According to r²SCAN, IrMnBaAs2(100) surface [I-4m2, #119] (slab thickness = 5.9 Å) (remark: not the ground state) has a D(E) averaged from about 0.2 eV below to about 0.2 eV above E_F of 0.426 states/eV per atom, a spin polarisation in the vicinity of the Fermi level of 12.50 % and a maximum local spin moment of 3.904 μ_B. According to rVV10, a ruthenium dopant on a germanium site (Ru_Ge) in orthorhombic copper germanate (Ru doping level: 25%) (remark: not the ground state; doubtful: the moment doesn't fit the electron count, so bands are partly filled on this k-mesh) has a calculated energy of the lowest unoccupied state relative to the highest occupied state of 0.000 eV. At the vdW-DF level, the (010) surface of Ba2ZnAl2 [Immm] (13.7 Å film) shows a work function Φ of 2.45 eV. According to PBEsol+DMFT, a neutral calcium vacancy defect (Vac_Ca) in Fe2CaSiP [I4mm, #107] (supercell of 25 atoms) (remark: doubtful: the result may owe much to the strain of another method's geometry) has a largest long-lived d-shell local moment in the paramagnetic state of 0.869 μ_B and a maximum short-time (τ = 0) d-shell moment of 1.911 μ_B.